compound; space group; case; functional; remark; substitution energy E_sub [eV]
FeNi6Pt; Fm-3m; Co on the Pt site (Co_{Pt}), 1 in every 4 substituted; DFT (PBEsol); -; 0.25
MgCdZn2O4; P3m1; F substituting for O (next to 4 Zn), 1 in 16; SevenNet-0 (machine-learned potential); -; -0.25
In2SSe; -; Sb on the Se site (Sb_{Se}) in a sheet, 1 in every 8 substituted; DFT (PBEsol); -; 2.19
GaMg6Sb; Pmm2; Sn on the Sb site (Sn_{Sb}), 1 in every 4 substituted; r2SCAN meta-GGA; -; 0.09
α-Fe; -; substitutional Nb dopant (Nb_{Fe}), 1 in every 32 substituted; DFT (PBEsol); -; -0.14
CrMgO4V; Imma; P on the vanadium site (P_{V}), 1 in every 4 substituted; DFT (PBEsol); -; 2.73
VW3Ge2Si6; C2/m; As substituting for Si (next to 1 Ge, 4 Si, 3 V and 2 W), 1 in 18; DFT (PBEsol); -; 0.55
Sn5Ge11; Pmm2; Sb substituting for Sn (site 1 of 3), 1 in 10; r²SCAN+SOC; doubtful: it includes the strain energy of another functional's geometry; 0.52
BrClLi2; Imma; S on the Br site (S_{Br}) (site 1 of 2), 1 in every 8 substituted; WC; doubtful: it includes the strain energy of another functional's geometry; 2.77
GaInS2; P63mc; Zn on the In site (Zn_{In}), 1 in every 8 substituted; PET-OMat-S+D3(BJ) (machine-learned potential); -; 0.39
Ge2HfO8Zr; C2; In on the Ge site (In_{Ge}) (site 2 of 2), 1 in every 4 substituted; r2SCAN meta-GGA; -; 2.90
Cu2HfSi4Zr; P4mm; Ga on the Si site (Ga_{Si}) (site 1 of 3), 1 in every 16 substituted; DFT (PBE); -; 0.60